Computed values

At the rev-vdW-DF2 level, CH2C on β-Mo2N(001) with both Mo and N atoms in the terminating layer shows a net Bader charge on the adsorbate of -1.06 e, a work function change on adsorption (one adsorbate per 1.08 nm²) of 0.03 eV and a highest harmonic wavenumber of the adsorbate of 3009 cm-1.
At the DFT (PBEsol) level, Ag at the coincidence interface of Cu(111) with O-terminated α-quartz SiO2(0001) (one solute atom per 0.66 nm², matched at 4:1 surface cells, rotated by 0°, SiO2 strained by 2.8% and 2.8%) (remark: the same calculation in r2SCAN missed its lab check; an idealized interface, with no sites tried inside the SiO2; the conductor would break within itself first; the bare oxygen-rich face may have a lower form) shows a Rice-Wang change in the work of separation per solute atom (negative if embrittling) (solute on the Cu fracture surface) of -0.57 eV.
At the r2SCAN meta-GGA level, an O atom (bonded to 3 In and 1 Ga; 2.96 Å from the defect) at interstitial H (charge +1; as a hydroxyl; nearest metals Ga at 2.3 Å, Ga at 2.3 Å, Zn at 2.5 Å, In at 2.9 Å and In at 3.0 Å) in amorphous InGaZnO4 of low density (5.53 g/cm³) (remark: such values missed their lab check; a learned potential made the glass; includes a lasting rearrangement of the glass) shows a quadrupole coupling C_Q of ¹⁷O of -3.33 MHz and a field-gradient asymmetry η of 0.28.
According to HSE06 on r²SCAN+rVV10 geometries, polar orthorhombic HfO2 (space group 29) with cation-site Ba at 3.12% and compensating O vacancies on 1.56% of the O sublattice (in-plane cell vectors of the polar phase's (111) plane scaled by -2% biaxial strain, own orientation of lowest energy, one special quasi-random Hf31BaO63 cell) (remark: not checked against measurements) has an energy relative to the polar Pca21 film of 0.0 meV per formula unit.